r2SCAN meta-GGA run on Rb2AuF6 (C2/m) finished: Au quadrupolar coupling constant CQ (absolute value) = 341 MHz, max. NQR freq. (Au) = 171 MHz
HSE06 + SOC run on Ba3ZnON2 (P4/mmm) finished: Seebeck coefficient Sa of the undoped material at 600 K = 147 μV K⁻¹
r2SCAN meta-GGA run on Hf2Au8Al (Immm) finished: main component Vzz of the EFG tensor at Hf = 10.2 ×10²¹ V/m², Hf-site field-gradient asymmetry parameter = 0.74, Hf quadrupolar coupling constant CQ (absolute value) = 829 MHz, max. NQR freq. (Hf) = 167 MHz
r2SCAN + SOC run on Ti2V2O7 (P1) finished: anisotropy constant K = 0.015 MJ/m³, magnetocrystalline anisotropy (MCA) = 0.0062 meV per magnetic atom
r2SCAN + SOC run on VPd14Sn (P4/mmm) finished: anisotropy constant K = 0.016 MJ/m³, magnetocrystalline anisotropy (MCA) = 0.025 meV per magnetic atom
r2SCAN meta-GGA run on manganese mononitride (P63/mmc) finished: Drude plasma frequency = 4.50 eV, root-mean-square Fermi velocity = 5.72 ×10⁵ m/s, resistivity–mean free path product (ρλ) = 14.2 ×10⁻¹⁶ Ω m², minimum unscreened plasma frequency = 3.36 eV, ωp,max = 6.18 eV, resistivity–mean free path product along the best axis = 8.75 ×10⁻¹⁶ Ω m²
r2SCAN with HSE06 band edges run on MgGeTeO6 (P-31c), antisite Te on the Ge sublattice, in equilibrium with the phases into which the crystal would decompose (remark: further charges may be stable) finished: formation energy (charge +2, Fermi level at VBM) = -3.51 eV, formation energy (charge +1, Fermi level at VBM) = -0.26 eV, formation energy (charge 0, Fermi level at VBM) = 3.02 eV
r2SCAN meta-GGA run on Li2MgHgF8 (Cmmm) finished: Li-site field-gradient asymmetry parameter = 0.29
r2SCAN meta-GGA run on Ba2RhAuGa (P4/nmm) finished: main component Vzz of the EFG tensor at Au = -2.24 ×10²¹ V/m², Au-site field-gradient asymmetry parameter = 0.00, Au quadrupolar coupling constant CQ (absolute value) = 29.6 MHz, max. NQR freq. (Au) = 14.8 MHz
r2SCAN + SOC run on ZnO (P3m1) (remark: The undoped crystal's own electrons and holes change the coefficient by 10 μV/K or more up to 10¹⁸ per cm³ at 900 K, and the second set's often at heavier doping and lower temperature too. Those values hang on the gap, and on giving electrons and holes the same relaxation time. r2SCAN usually makes a gap too narrow. HSE06 gives these bands a gap of 2.44 eV) finished: Seebeck coefficient at zero doping and 600 K with 1/τ(E) ∝ DOS(E) = -936 μV K⁻¹
r2SCAN with HSE06 band edges run on monoclinic AlNbO4 (C2/m), interstitial Nb finished: N_unpaired (q = 0) = 1
r2SCAN+rVV10 with HSE06 band edges run on 3R-molybdenum disulfide, Co substitutional on Mo finished: (-1/-2) defect level above the top of the valence band = 0.95 eV, (-1/-2) defect level below the bottom of the conduction band = 0.47 eV
r2SCAN meta-GGA run on Y8PtAu2 (C2/m) finished: magnetization M = 0.00 μB per atom
r2SCAN + SOC run on ScMn3B2 (P6/mmm) finished: anisotropy constant K = -0.96 MJ/m³, magnetocrystalline anisotropy (MCA) = -0.14 meV per magnetic atom
r2SCAN+rVV10 shifted to the HSE06 gap run on CsTlRuBr6 (P312) finished: optical constant n at 589 nm = 0.93
r2SCAN+rVV10 run on BaAgSb(11-20) with a TaN(11-20) [P-62m] overlayer finished: interface dipole = 1.52 eV
r2SCAN + SOC run on CoIr5 (Cmmm) finished: orbital moment per Co atom (M ∥ a) = 0.063 μ_B, orbital magnetic moment of cobalt with spins along the b axis = 0.053 μ_B
r2SCAN + SOC run on Cr2RhB2 (Immm) finished: orbital moment per Cr atom (M ∥ a) = -0.005 μ_B, Cr orbital moment for magnetization along the c axis = -0.005 μ_B
r2SCAN meta-GGA run on RuAuZn2 (P4/mmm), 197Au Mössbauer spectrum finished: gold quadrupole splitting Δ = -2.39 mm/s, main component Vzz of the EFG tensor at Au = -22.6 ×10²¹ V/m², Au-site field-gradient asymmetry parameter = 0.00
HSE06 + SOC run on rubidium oxalate (Pbam), hole transport (remark: The holes are so heavy that they may hop rather than move in bands, which the calculation assumes) finished: (S²σ/τ)_max at T = 300 K = 12 ×10¹⁰ W/(m K² s), (S²σ/τ)_max at T = 600 K = 13 ×10¹⁰ W/(m K² s), (S²σ/τ)_max at T = 900 K = 11 ×10¹⁰ W/(m K² s)
r2SCAN meta-GGA run on yttrium molybdate (Pba2), at 300 K finished: κL along a = 1.2 W/mK, lattice thermal conductivity along [010] = 1.3 W/mK, c-axis phonon thermal conductivity kph = 1.1 W/mK
r2SCAN+rVV10 with HSE06 band edges run on ThNI (P4/nmm), Y on Th's site, in the growth that favours it most (remark: further charges may be stable) finished: formation energy (charge +2, Fermi level at VBM) = -0.07 eV
r2SCAN meta-GGA run on AgGeSiP3 (Cm) finished: rms displacement of Si along the a axis at 298 K = 0.081 angstrom, root-mean-square displacement of silicon atoms along b at 298 K = 0.086 angstrom, root mean square atomic displacement (Si, ∥ c, 298 K) = 0.085 angstrom, rms displacement of P along the a axis at 298 K = 0.084 angstrom, root-mean-square displacement of phosphorus atoms along b at 298 K = 0.096 angstrom, root mean square atomic displacement (P, ∥ c, 298 K) = 0.086 angstrom
r2SCAN+rVV10 with HSE06 band edges run on WO(P2O7) (C2/m), interstitial Cu (remark: further charges may be stable) finished: classical barrier height Eb for radiationless electron capture at defect charge +2 = 0.58 eV